{"formula": "VMo₂N₃ (vanadium molybdenum nitride)", "sg": "R32, no. 155", "xc": "DFT-LDA", "enthalpy of formation [eV per atom]": -1.07}